{"formula": "amorphous Al₂O₃ layer on the SnO(001) substrate", "case": "Sn atom (bonded to 4 O at 2.06 to 2.14 Å and 1 Al at 2.66 Å; 1.9 Å from the defect's centre; 2.0 Å into the SnO from the interface) at a regular Sn-Al bond with added H (charge +1; 0.3 Å into the SnO from the interface) in a stack", "xc": "HSE06 on HSE06+D3(BJ) geometries", "remark": "one small model of the interface; the passivant doesn't stay bonded at the defect; the named bond stays whole, and another breaks", "q_Sn (IAO, ground state) [e]": 1.16}
{"formula": "zinc-blende Si₀.₅Ge₀.₅", "sg": "F4̄3m", "case": "B(Si)–V(Si) pair, ordered compound, not a random alloy, M_tot(q = +1) = 0 μB, M_tot(q = 0) = 1 μB", "xc": "HSE06 hybrid DFT", "remark": "the same atoms are lower as another defect; such energies were too low in their lab check", "vertical photoluminescence energy for electron capture at charge +1 [eV]": 0.83, "vertical optical transition energy for electron ionization at q = 0 [eV]": 1.07, "vertical photoionization energy for hole emission from charge state +1 [eV]": 0.26}
{"formula": "O vacancy with added H and F near the interface of SiO2 on the polar faces of 4H-SiC", "case": "0.9 Å into a-SiO₂ from interface 1, SiO₂/4H-SiC(0001) (Si face)", "xc": "TASK", "remark": "one site in one model; one charge is only metastable; its depth differs with its charge; the same calculation in HSE06 missed its lab check", "defect level (+1/0) above EV of 4H-SiC [eV]": -0.56}
{"formula": "amorphous phase of In-Ga-Zn-O with 3:2:1 cation stoichiometry", "case": "O atom (bonded to 2 In, 1 Ga and 1 Zn at 1.83 to 2.23 Å), defect-free, melt-quenched sample 7", "xc": "r2SCAN meta-GGA", "remark": "such values missed their lab check; a learned potential made the glass; the sign means little, as η is near 1", "¹⁷O quadrupolar coupling constant C_Q [MHz]": 2.23, "asymmetry ηQ of the quadrupole coupling tensor": 0.98}